DFT results

Compound & System & Theory & Remark & Result \\
\hline
a Si dangling bond (backed by three N) with added Br near the interface of Si3N4 on the polar faces of GaN & 1.0 Å into the amorphous Si3N4 from interface 2, the N face, (000-1), of GaN against Si3N4 & HSE06 & one site in one model; the defect moves or rebonds away from this site; this method missed its lab check & isotropic 14N hyperfine splitting constant of the atom bearing the most spin density, in the +1 charge state 48.9 MHz \\
V_O with added N near the a-ZrO$_{2}$/a-Al$_{2}$O$_{3}$ interface & 0.1 Å deep in a-Al$_{2}$O$_{3}$, measured from interface 1 & HSE06 & one site in one model; this method missed its lab check & isotropic 14N hyperfine splitting constant of the atom bearing the most spin density, in the 0 charge state 23.2 MHz \\
near-interface O vacancy with 2 N substituted for 2 O beside it, for amorphous SiO$_{2}$ on amorphous InGaZnO$_{4}$ & 6.4 Å deep in a-InGaZnO$_{4}$, measured from interface 1 & HSE06 & one site in one model; this method missed its lab check & isotropic 14N hyperfine splitting constant of the atom bearing the most spin density, in the +4 charge state 19.5 MHz \\